{"compound": "La3InTe6", "space_group": "Cmc21", "method": "r²SCAN", "density [g/cm³]": 5.76, "ΔE vs. competing phases [meV atom⁻¹]": 22, "E_coh per atom [eV atom⁻¹]": 4.29}
{"compound": "BiSc6S4", "space_group": "P63/mmc", "method": "r2SCAN+rVV10", "density [g/cm³]": 4.61, "ΔE vs. competing phases [meV atom⁻¹]": 78, "E_coh per atom [eV atom⁻¹]": 5.33, "DOS at EF [per eV per atom]": 0.59}
{"compound": "Zn2InPN4", "space_group": "Pmn21", "method": "r2SCAN+rVV10", "density [g/cm³]": 6.05, "ΔE vs. competing phases [meV atom⁻¹]": -25, "E_coh per atom [eV atom⁻¹]": 4.11}
{"compound": "CrTeBr", "space_group": "Pmmn", "method": "r2SCAN+rVV10", "density [g/cm³]": 5.44, "ΔE vs. competing phases [meV atom⁻¹]": 27, "E_coh per atom [eV atom⁻¹]": 3.29, "DOS at EF [per eV per atom]": 0.17}
{"compound": "GaHf4N3", "space_group": "P63/mmc", "method": "r²SCAN", "density [g/cm³]": 12.71, "ΔE vs. competing phases [meV atom⁻¹]": 31, "E_coh per atom [eV atom⁻¹]": 6.89, "DOS at EF [per eV per atom]": 0.22}
{"compound": "Cu2In2SeS3", "space_group": "C2", "method": "r²SCAN", "density [g/cm³]": 5.02, "ΔE vs. competing phases [meV atom⁻¹]": 3, "E_coh per atom [eV atom⁻¹]": 3.61}
{"compound": "CdBiSb", "space_group": "C2/m", "method": "r2SCAN+rVV10", "density [g/cm³]": 8.17, "ΔE vs. competing phases [meV atom⁻¹]": 152, "E_coh per atom [eV atom⁻¹]": 2.13, "DOS at EF [per eV per atom]": 0.26}
{"compound": "RbK3(SeO3)2", "space_group": "P-3", "method": "r2SCAN+rVV10", "density [g/cm³]": 3.27, "ΔE vs. competing phases [meV atom⁻¹]": 14, "E_coh per atom [eV atom⁻¹]": 3.81}
{"compound": "In4Se3S2", "space_group": "C2/m", "method": "r2SCAN+rVV10", "density [g/cm³]": 5.76, "ΔE vs. competing phases [meV atom⁻¹]": 58, "E_coh per atom [eV atom⁻¹]": 3.39, "DOS at EF [per eV per atom]": 0.22}
{"compound": "ThGeSe", "space_group": "I4/mmm", "measured": "ThGeSe (phase not stated): density = 8.91 g/cm³ (tetragonal, calculated from lattice parameters)", "method": "r²SCAN", "density [g/cm³]": 8.76, "ΔE vs. competing phases [meV atom⁻¹]": -97, "E_coh per atom [eV atom⁻¹]": 5.57, "DOS at EF [per eV per atom]": 0.16}
{"compound": "michenerite (BiPdTe)", "measured": "density = 10 g/cm³ (michenerite)", "method": "r2SCAN+rVV10", "density [g/cm³]": 9.84, "ΔE vs. competing phases [meV atom⁻¹]": -38, "E_coh per atom [eV atom⁻¹]": 3.53, "DOS at EF [per eV per atom]": 0.46}
{"compound": "antiperovskite Ni3InN", "method": "r²SCAN", "density [g/cm³]": 8.96, "ΔE vs. competing phases [meV atom⁻¹]": -37, "E_coh per atom [eV atom⁻¹]": 4.37, "DOS at EF [per eV per atom]": 0.30}
{"compound": "delta-Pd2Al3", "space_group": "P-3m1", "measured": "density = 6.132 g/cm³ (X-ray)", "method": "r²SCAN", "density [g/cm³]": 6.14, "ΔE vs. competing phases [meV atom⁻¹]": -43, "E_coh per atom [eV atom⁻¹]": 4.60, "DOS at EF [per eV per atom]": 0.22}
{"compound": "rock-salt lanthanum nitride", "space_group": "Fm-3m", "measured": "density = 6.73 g/cm³ (cubic, 298 K), cohesive energy = 6.26 eV per atom", "method": "r²SCAN", "density [g/cm³]": 6.80, "E_coh per atom [eV atom⁻¹]": 5.88}
{"compound": "Mg8V5O16", "space_group": "P-1", "method": "r²SCAN", "density [g/cm³]": 4.00, "ΔE vs. competing phases [meV atom⁻¹]": 59, "E_coh per atom [eV atom⁻¹]": 5.63}
{"compound": "Ca2AgZn", "space_group": "P4/mmm", "method": "r2SCAN+rVV10", "density [g/cm³]": 4.34, "ΔE vs. competing phases [meV atom⁻¹]": 34, "E_coh per atom [eV atom⁻¹]": 2.55, "DOS at EF [per eV per atom]": 0.67}
{"compound": "KCrO2", "space_group": "P63/mmc", "method": "r2SCAN+U", "density [g/cm³]": 4.27, "ΔE vs. competing phases [meV atom⁻¹]": -68}
{"compound": "1T-titanium diselenide", "space_group": "P-3m1", "measured": "density = 5.26 g/cm³ (hexagonal)", "method": "optB86b-vdW", "density [g/cm³]": 5.30, "DOS at EF [per eV per atom]": 0.316}
{"compound": "Sr3NiRhO6", "space_group": "R-3c", "method": "r²SCAN", "density [g/cm³]": 5.92, "ΔE vs. competing phases [meV atom⁻¹]": 0, "E_coh per atom [eV atom⁻¹]": 5.13, "DOS at EF [per eV per atom]": 0.32}
{"compound": "La4Pt2I", "space_group": "R-3m", "method": "r2SCAN+rVV10", "density [g/cm³]": 7.59, "ΔE vs. competing phases [meV atom⁻¹]": 73, "E_coh per atom [eV atom⁻¹]": 5.45, "DOS at EF [per eV per atom]": 0.91}
{"compound": "ZrCuSi", "space_group": "Pnma", "method": "r²SCAN", "density [g/cm³]": 6.56, "ΔE vs. competing phases [meV atom⁻¹]": -34, "E_coh per atom [eV atom⁻¹]": 5.46, "DOS at EF [per eV per atom]": 0.41}
{"compound": "Li7Cd2", "space_group": "P-3m1", "method": "r²SCAN", "density [g/cm³]": 2.73, "ΔE vs. competing phases [meV atom⁻¹]": 2, "E_coh per atom [eV atom⁻¹]": 1.62, "DOS at EF [per eV per atom]": 0.46}
{"compound": "Sc6SeO12", "space_group": "R-3", "method": "r²SCAN", "density [g/cm³]": 4.32, "ΔE vs. competing phases [meV atom⁻¹]": 2, "E_coh per atom [eV atom⁻¹]": 6.40}
{"compound": "C2N2S", "space_group": "Cmce", "method": "r2SCAN+rVV10", "density [g/cm³]": 1.46, "ΔE vs. competing phases [meV atom⁻¹]": 674, "E_coh per atom [eV atom⁻¹]": 4.96}
{"compound": "PrNiSb", "space_group": "P63/mmc", "method": "r²SCAN", "density [g/cm³]": 7.69, "ΔE vs. competing phases [meV atom⁻¹]": 50, "DOS at EF [per eV per atom]": 0.45}
{"compound": "ScSiSe3", "space_group": "P-31m", "method": "r²SCAN", "density [g/cm³]": 4.02, "ΔE vs. competing phases [meV atom⁻¹]": 5, "E_coh per atom [eV atom⁻¹]": 4.47}
{"compound": "CuAl2Cr3S8", "space_group": "R3m", "method": "r²SCAN", "density [g/cm³]": 3.59, "ΔE vs. competing phases [meV atom⁻¹]": -4, "E_coh per atom [eV atom⁻¹]": 4.33}
{"compound": "protactinium oxytribromide", "space_group": "C2/m", "method": "r2SCAN+rVV10", "density [g/cm³]": 5.62, "ΔE vs. competing phases [meV atom⁻¹]": -34, "E_coh per atom [eV atom⁻¹]": 5.10}
{"compound": "PtAu2Sn4", "space_group": "C2/m", "method": "r2SCAN+rVV10", "density [g/cm³]": 11.10, "ΔE vs. competing phases [meV atom⁻¹]": 6, "E_coh per atom [eV atom⁻¹]": 4.21, "DOS at EF [per eV per atom]": 0.33}
{"compound": "Ca2Si5N8", "space_group": "Cc", "method": "r²SCAN", "density [g/cm³]": 3.07, "ΔE vs. competing phases [meV atom⁻¹]": -38, "E_coh per atom [eV atom⁻¹]": 5.79}
{"compound": "BaPt2SnSb", "space_group": "P21/m", "method": "r²SCAN", "density [g/cm³]": 10.55, "ΔE vs. competing phases [meV atom⁻¹]": 3, "E_coh per atom [eV atom⁻¹]": 4.74, "DOS at EF [per eV per atom]": 0.45}
{"compound": "diindium pentatelluride", "space_group": "C2/m", "method": "r2SCAN+rVV10", "density [g/cm³]": 5.94, "ΔE vs. competing phases [meV atom⁻¹]": -6, "E_coh per atom [eV atom⁻¹]": 2.85}